Simulation summary

With transition-state theory with Eckart tunneling on ωB97M-V//ωB97X-D3(BJ), we obtain for the exchange reaction SiH3I(g) + BH3(g) → SiH4(g) + BH2I(g) (remark: not checked against measurements) a log10 of the fraction of collisions leading to reaction at 100 °C (high-pressure limit) of -10.4, a log10 of the fraction of collisions leading to reaction at 200 °C (high-pressure limit) of -9.0, a log10 of the fraction of collisions leading to reaction at 300 °C (high-pressure limit) of -8.1 and a log10 of the fraction of collisions leading to reaction at 400 °C (high-pressure limit) of -7.4. Calculations on the insertion reaction SiHCl3 + GeH2 → GeH2ClSiHCl2 in the gas phase with transition-state theory with Eckart tunneling on ωB97M-V//ωB97X-D3(BJ) (remark: this method missed its lab check on rates; may be far slower at low pressure) yield a log10 of the fraction of collisions leading to reaction at 100 °C (high-pressure limit) of -6.4, a log10 of the fraction of collisions leading to reaction at 200 °C (high-pressure limit) of -6.0, a log10 of the fraction of collisions leading to reaction at 300 °C (high-pressure limit) of -5.8 and a log10 of the fraction of collisions leading to reaction at 400 °C (high-pressure limit) of -5.5.